Crystal  Space group  Theory  Result
TlH₃F₄  R-3c, rhombohedral  DFT (r2SCAN)  bandgap (r2SCAN, SOC not included) 5.53 eV
NaCdAlCl₆  P312, trigonal  r2SCAN+rVV10  average QTAIM atomic volume of Na 9.5 Å3; average QTAIM atomic volume of Cd 15.7 Å3; average QTAIM atomic volume of Al 4.2 Å3; average QTAIM atomic volume of Cl 30.1 Å3
Sc2PdGa9  P4/mmm  DFT (r2SCAN)  K_0 87 GPa
K₂ScPuO₆  Fm-3m, cubic  DFT (r2SCAN)  cell volume per atom 13.9 Å^3/atom
EuNpO₄(OH)·H₂O  P-1, triclinic  DFT (r2SCAN)  DOS at the Fermi level 0.54 per eV per atom
KFe₂Al₃Si₂O₁₀(OH)₂  P1, triclinic  r2SCAN+U  antiferromagnetic-to-paramagnetic transition temperature 15 K; mean-field critical temperature 37 K; Curie-Weiss temperature θ_CW 12 K; magnon band width 7.7 meV; speed of the fastest magnons 1.4 km/s
Na₄Ce₃ThS₈  R-3m, rhombohedral  DFT (r2SCAN)  density of states at the Fermi level with spin-orbit coupling 0.54 per eV per atom
GdIrZn₄  F-43m, cubic  DFT (r2SCAN)  Gd spin moment magnitude (with SOC) 7.03 μB
Sn₃SbSe₂  Pnma, orthorhombic  r2SCAN+rVV10  d_NN(Sn–Se) 2.73 Å; d_NN(Sn–Sb) 2.96 Å
TlBa3Br7  Cmcm  r2SCAN+rVV10  cell volume per atom 40.5 Å^3/atom
Cr₅Ga  Cmmm, orthorhombic  DFT (r2SCAN)  second-order elastic constant C44 126 GPa; second-order elastic constant C55 129 GPa; second-order elastic constant C66 89.4 GPa
Y6Pd5Au  Immm  DFT (r2SCAN)  ε_2 at 0.5 eV excluding the intraband (Drude) term 13; ε_2 at 0.75 eV excluding the intraband (Drude) term 5.7; ε_2 at 1 eV excluding the intraband (Drude) term 4.6; ε_2 at 1.25 eV excluding the intraband (Drude) term 6.4; ε_2 at 1.5 eV excluding the intraband (Drude) term 9.9; ε_2 at 2 eV excluding the intraband (Drude) term 8.0